Simulation summary

According to PBEsol, Y18AgPd11Cu6 (#157) has a density of states within about 0.4 eV of the Fermi level of 0.687 states/eV per atom.
At the r2SCAN+SOC level, LaPdGa5 (P4/mmm) shows a density of states within about 0.4 eV of the Fermi level of 0.391 states/eV per atom.